Computed values

* MoWCo4 (F-43m): DFT-PBEsol (remark: doubtful) net magnetization 0.26 μB/atom